We ran DFT-HSE06 on Sn substituting for Ga, with H added, near the a-HfO$_2$/a-InGaZnO$_4$ interface (distance from interface 1 into the amorphous InGaZnO$_4$: 1.2 Å) (remark: one site in one model; this method missed its lab check) and found that its isotropic HFCC (119Sn) of the atom with the largest spin population, charge state +1 is -12435.2 MHz.